crystal	case	method	interatomic distance R(Ir-O) for the bond cleaved during the reaction [Å]	MBO(Ir–O) for the bond broken during the reaction	interatomic distance R(H-O) for the bond cleaved during the reaction [Å]	MBO(H–O) for the bond broken during the reaction	distance between the Ir and O atoms that become bonded in the reaction [Å]	bond order (Mayer) of the Ir–O bond formed on going from reactants to products
the reactant complex of the gas-phase protolysis Ir(acac)(CO)2 + CH3CH(CH3)OH → Ir(CH3CH(CH3)O)(CO)2 + Hacac	singlet; Hacac: acetylacetone (enol), acac: acetylacetonate	ωB97X-D3(BJ)	2.04	0.93	0.97	0.96	4.09	0.00